Calculated properties

beta-AlLi(210) slab in #227 / r²SCAN / surface energy: 1.0 J/m²
ZnCoSi2O6 in C2/c / r²SCAN+U / calculated band gap: 3.7 eV